two-atom system of uncharged Mn and Bi in free space, lowest electronic state found, positive when Bi carries the partial positive charge by scalar-relativistic r²SCAN → dipole moment with the atoms 2.4 Å apart -3.11 D
gaseous MoHClI4 by ωB97X-D3(BJ) → total dipole moment 1.86 D
gaseous GaMe2I, name: iododimethylgallium by ωB97M-V without VV10//ωB97X-D3(BJ) → permanent dipole moment 2.77 D
gaseous RhH2(acac), acac: acetylacetonate by ωB97X-D3(BJ) (remark: a species has a lower, rearranged form) → total dipole moment 3.64 D
an isolated pair of neutral Na and Cl atoms, lowest electronic state found, positive if the Cl end is positive by scalar-relativistic r²SCAN → dipole moment with the atoms 0.125 Å apart 3.94 D, dipole moment with the atoms 0.15 Å apart 3.94 D, dipole moment with the atoms 0.2 Å apart 4.07 D, dipole moment with the atoms 0.25 Å apart 4.31 D, dipole moment with the atoms 0.3 Å apart 4.74 D, dipole moment with the atoms 0.35 Å apart -0.38 D
gaseous ZnMe(vinyl), name: methyl(vinyl)zinc by ωB97M-V without VV10//ωB97X-D3(BJ) → permanent dipole moment 0.18 D
gaseous InF(OH)2 by PBE0-D3(BJ) → permanent dipole moment 0.11 D, E(HOMO) -9.16 eV, theoretical E_LUMO − E_HOMO 6.73 eV, zero-point vibrational energy (ZPVE) 73.7 kJ/mol, standard molar entropy at 298 K 331 J/(mol K), harmonic IR peak position of the most intense band 312 cm-1
gaseous PMe2(SiMe3) by PBE0-D3(BJ) → permanent dipole moment 1.37 D, E(HOMO) -6.09 eV, theoretical E_LUMO − E_HOMO 5.81 eV, zero-point vibrational energy (ZPVE) 491.1 kJ/mol, standard molar entropy at 298 K 453 J/(mol K), harmonic IR peak position of the most intense band 856 cm-1